Calculated properties

## perovskite barium hafnium sulfide
DFT-r2SCAN results
max. phonon frequency: 434 cm^-1
average phonon frequency ⟨ω⟩: 168 cm^-1
ΘD from the first moment of the phonon DOS: 323 K
widest phononic band gap: 68 cm^-1
vibrational zero-point energy: 31.3 meV atom⁻¹
cV(298 K): 0.282 J g⁻¹ K⁻¹

## orthorhombic InAlN₂ [#26], n-type conduction
r2SCAN + spin-orbit coupling results
600 K Seebeck coefficient when doped to 1e+18 carriers per cubic centimeter: -381 μV/K
600 K Seebeck coefficient when doped to 1e+19 carriers per cubic centimeter: -194 μV/K
600 K Seebeck coefficient when doped to 1e+20 carriers per cubic centimeter: -63 μV/K